## HfGe$_2$F$_8$ in C2/m
r²SCAN+rVV10 results
mean Bader basin volume (Hf): 9.8 Å³
mean Bader basin volume (Ge): 17.1 Å³
mean Bader basin volume (F): 15.0 Å³

## Rb4ZnH6 in Cm
DFT (r2SCAN) results
mean Bader basin volume (Rb): 31.1 Å³
mean Bader basin volume (Zn): 16.9 Å³
mean Bader basin volume (H): 17.5 Å³

## C$_{12}$H$_8$AgF$_3$N$_2$O$_4$S in P$\bar{1}$
r²SCAN+rVV10 results
mean Bader basin volume (Ag): 20.6 Å³
mean Bader basin volume (C): 9.3 Å³
mean Bader basin volume (O): 17.3 Å³
mean Bader basin volume (N): 13.0 Å³
mean Bader basin volume (H): 5.9 Å³
mean Bader basin volume (S): 4.8 Å³

## K$_4$PdO$_4$ in I4/m
DFT (r2SCAN) results
mean Bader basin volume (K): 19.5 Å³
mean Bader basin volume (Pd): 19.9 Å³
mean Bader basin volume (O): 16.1 Å³

## TlUVO6 in C2
DFT (r2SCAN) results
mean Bader basin volume (Tl): 31.9 Å³
mean Bader basin volume (U): 15.8 Å³
mean Bader basin volume (V): 7.5 Å³
mean Bader basin volume (O): 17.8 Å³

## C$_{14}$H$_{13}$BrCl$_2$N$_2$O$_2$PtS in P$\bar{1}$
r²SCAN+rVV10 results
mean Bader basin volume (Br): 38.9 Å³
mean Bader basin volume (Cl): 32.2 Å³

## Cu$_6$CoO$_8$ in Fm$\bar{3}$m
r²SCAN+U results
mean Bader basin volume (Cu): 13.5 Å³
mean Bader basin volume (Co): 8.9 Å³
mean Bader basin volume (O): 11.2 Å³

## CsNaSe in P4/nmm
r²SCAN+rVV10 results
mean Bader basin volume (Cs): 40.2 Å³
mean Bader basin volume (Na): 10.0 Å³
mean Bader basin volume (Se): 47.9 Å³

## Ni$_2$CuAl in Cmmm
DFT (r2SCAN) results
mean Bader basin volume (Ni): 14.0 Å³
mean Bader basin volume (Cu): 11.4 Å³
mean Bader basin volume (Al): 5.7 Å³

## ZrTiSb in I4/mmm
DFT (r2SCAN) results
mean Bader basin volume (Zr): 17.4 Å³
mean Bader basin volume (Ti): 14.1 Å³
mean Bader basin volume (Sb): 30.5 Å³

## La$_8$ZnIn$_3$ in Cmc2$_1$
DFT (r2SCAN) results
mean Bader basin volume (La): 28.8 Å³
mean Bader basin volume (Zn): 31.9 Å³
mean Bader basin volume (In): 40.7 Å³

## Ti$_5$Si$_2$As in I4/mcm
DFT (r2SCAN) results
mean Bader basin volume (Ti): 11.8 Å³
mean Bader basin volume (Si): 20.0 Å³
mean Bader basin volume (As): 23.8 Å³